Simulation summary

According to DFT (PBE), the (11$\bar{2}$0) facet of rhombohedral ordered In$_{0.6}$Al$_{0.4}$As$_{0.8}$Sb$_{0.2}$ (space group R3m) (6.5 Å thick) has a CBM depth below vacuum of 4.57 eV.
At the PBE0@PBE level, a sheet of 1T-HfS2 (space group P-3m1) (1 layer) shows a CBM depth below vacuum of 4.38 eV.
According to hybrid DFT (HSE06), a two-dimensional structure of orthorhombic ordered BiOCl$_{0.75}$Br$_{0.25}$ (space group Amm2) (layer number N = 1) has a CBM depth below vacuum of 4.49 eV.
At the DFT (PBE) level, a two-dimensional structure of GeSb$_2$SeTe$_3$ (remark: doubtful) shows a CBM depth below vacuum of 4.02 eV.
At the rVV10 level, a sheet of Bi3SbTe6 (space group Cm) (2 layers) (remark: doubtful) shows a CBM depth below vacuum of 4.76 eV.
According to DFT (LDA), the (110) facet of chalcopyrite MgSiP$_2$ (12.2 Å thick) has a CBM depth below vacuum of 4.53 eV.
According to DFT (PBEsol), a (110) film of CdGeAs2 (about 8 Å thick (on the ordered crystal's own axes), with N for the outermost As) has a CBM depth below vacuum of 4.44 eV.
According to PBEsol+D3(BJ), a two-dimensional structure of monoclinic CuGaBr$_4$ (space group P2/m) (layer number N = 1) has a CBM depth below vacuum of 4.49 eV.
At the HSE06@PBE level, a sheet of BiTeI (space group P3m1) (1 layer) (remark: doubtful) shows a CBM depth below vacuum of 3.80 eV.
At the PBEsol+D3 level, the (11$\bar{2}$0) facet of rhombohedral ordered Mg$_{0.2}$Zn$_{0.8}$S$_{0.8}$Se$_{0.2}$ (space group R3m) (7.8 Å thick) shows a CBM depth below vacuum of 3.29 eV.
At the revPBE level, the (010) surface of Ga3AlP2As2 (space group Cm) (3.9 Å film) shows a CBM depth below vacuum of 3.58 eV.
When Zn2SnO4 (Fd-3m) is measured, the electron affinity is 4.1 eV. At the DFT (r2SCAN) level, the (010) surface of Zn2SnO4 (space group Pbam) (9.7 Å film) shows a CBM depth below vacuum of 4.31 eV.
At the PBE0@PBE level, a two-dimensional structure of rhombohedral Na$_2$ReI$_6$ (space group R$\bar{3}$) (2-layer) shows a CBM depth below vacuum of 4.14 eV.
Experimentally, SiO2 (amorphous) has an electron affinity of 0.9 eV (298 K). At the DFT (r2SCAN) level, the (100) facet of alpha-cristobalite SiO$_2$ (12.6 Å thick) shows a CBM depth below vacuum of 3.86 eV.
According to DFT (LDA), a two-dimensional structure of triclinic As$_2$S$_3$ (space group P$\bar{1}$) (2-layer) has a CBM depth below vacuum of 3.60 eV.
At the DFT (PBE) level, the (100) facet of orthorhombic In$_5$N$_4$As (space group Imm2) (3.7 Å thick) shows a CBM depth below vacuum of 4.02 eV.
As measured, HgTe (F-43m) has an electron affinity of 5.5 eV. At the HSE06@PBE level, the (10$\bar{1}$0) facet of cinnabar HgTe (space group P3$_1$21) (14.3 Å thick) shows a CBM depth below vacuum of 4.36 eV.
According to HSE06@PBE, a two-dimensional structure of rhombohedral ordered GaTe$_{0.5}$S$_{0.5}$ (space group R3m) (2-layer) (remark: doubtful) has a CBM depth below vacuum of 4.79 eV.
According to HSEsol, the (10$\bar{1}$0) facet of trigonal Mg$_3$Zn$_2$CdO$_6$ (space group P31m) (10.0 Å thick) has a CBM depth below vacuum of 3.61 eV.
At the HSE06@PBE level, the (001) facet of monoclinic ordered Ge$_{0.5}$Si$_{0.5}$O$_2$ (space group P2$_1$) (14.3 Å thick) shows a CBM depth below vacuum of 4.85 eV.
At the PBEsol+D3 level, the (100) surface of In2SeS (space group Pmn21) (6.0 Å film) shows a CBM depth below vacuum of 4.65 eV.
According to r2SCAN+D3(BJ), the (110) surface of zinc-blende BP (space group F-43m) (11.2 Å film) has a CBM depth below vacuum of 5.27 eV.
At the rev-vdW-DF2 level, a two-dimensional structure of rhombohedral ordered InTe$_{0.5}$Se$_{0.5}$ (space group R3m) (3-layer) (remark: doubtful) shows a CBM depth below vacuum of 4.65 eV.
According to DFT (PBEsol), the (110) surface of zinc-blende SiGe (space group F-43m) (9.9 Å film, hydrogen-capped) has a CBM depth below vacuum of 3.50 eV.